We ran a fit to the RPA's screening (on r²SCAN's bands) on CdSc$_{2}$O$_{4}$ (space group #227) and found that its screening wavenumber is 1.41 Å⁻¹.
When Mg$_{3}$Se$_{2}$S (space group #9) is calculated with a fit to the RPA's screening (on r²SCAN's bands), the screening wavenumber is 1.16 Å⁻¹.
We ran a fit to the RPA's screening (on r²SCAN's bands) on Zn$_{2}$AsN$_{3}$ (space group #36) and found that its screening wavenumber is 1.43 Å⁻¹.
When MgPdF$_{6}$ (space group #148) is calculated with a fit to the RPA's screening (on r²SCAN's bands), the screening wavenumber is 1.39 Å⁻¹.
When Bi$_{3}$SbO$_{7}$ (space group #2) is calculated with a fit to the RPA's screening (on r²SCAN's bands), the screening wavenumber is 1.33 Å⁻¹.
We ran a fit to the RPA's screening (on r²SCAN's bands) on sinnerite (Cu$_{6}$As$_{4}$S$_{9}$) and found that its screening wavenumber is 1.26 Å⁻¹.
We ran a fit to the RPA's screening (on r²SCAN's bands) on BaGeTeO$_{6}$ (space group #149) and found that its screening wavenumber is 1.39 Å⁻¹.
We ran a fit to the RPA's screening (on r²SCAN's bands) on beta-indium monoselenide (space group #194) and found that its screening wavenumber is 1.16 Å⁻¹.
We ran a fit to the RPA's screening (on r²SCAN's bands) on Li$_{7}$TaO$_{6}$ (space group #146) and found that its screening wavenumber is 1.36 Å⁻¹.
We ran a fit to the RPA's screening (on r²SCAN's bands) on Li2ZnS2 (space group P3m1) and found that its screening wavenumber is 1.25 Å⁻¹.
We ran a fit to the RPA's screening (on r²SCAN's bands) on β-germanium(IV) nitride (space group #176) and found that its screening wavenumber is 1.37 Å⁻¹.
We ran a fit to the RPA's screening (on r²SCAN's bands) on Li$_{3}$MoO$_{4}$ (space group #2) and found that its screening wavenumber is 1.40 Å⁻¹.
We ran a fit to the RPA's screening (on r²SCAN's bands) on Y2O2(O2) (space group C2/m) and found that its screening wavenumber is 1.46 Å⁻¹.
When AgZn$_{3}$GaS$_{5}$ (space group #1) is calculated with a fit to the RPA's screening (on r²SCAN's bands), the screening wavenumber is 1.28 Å⁻¹.
When La5AlSi2O13 (space group Pm) is calculated with a fit to the RPA's screening (on r²SCAN's bands), the screening wavenumber is 1.39 Å⁻¹.
When BaSi2-type barium digermanide is calculated with a fit to the RPA's screening (on r²SCAN's bands), the screening wavenumber is 1.15 Å⁻¹.
When Na4WO5 (space group P-1) is calculated with a fit to the RPA's screening (on r²SCAN's bands), the screening wavenumber is 1.35 Å⁻¹.
We ran a fit to the RPA's screening (on r²SCAN's bands) on α-aluminum trifluoride and found that its screening wavenumber is 1.52 Å⁻¹.
When ordered CuGa$_{0.5}$Al$_{0.5}$O$_{2}$ (space group #164) is calculated with a fit to the RPA's screening (on r²SCAN's bands), the screening wavenumber is 1.40 Å⁻¹.
We ran a fit to the RPA's screening (on r²SCAN's bands) on MgZn$_{2}$Se$_{3}$ (space group #9) and found that its screening wavenumber is 1.19 Å⁻¹.
We ran a fit to the RPA's screening (on r²SCAN's bands) on BaAg$_{2}$SnS$_{4}$ (space group #23) and found that its screening wavenumber is 1.25 Å⁻¹.
When chalcopyrite copper aluminum sulfide is calculated with a fit to the RPA's screening (on r²SCAN's bands), the screening wavenumber is 1.29 Å⁻¹.
When Ag$_{3}$AsS$_{4}$ (silver thioarsenate) (space group #31) is calculated with a fit to the RPA's screening (on r²SCAN's bands), the screening wavenumber is 1.25 Å⁻¹.
We ran a fit to the RPA's screening (on r²SCAN's bands) on CsBSe$_{3}$ (space group #14) and found that its screening wavenumber is 1.19 Å⁻¹.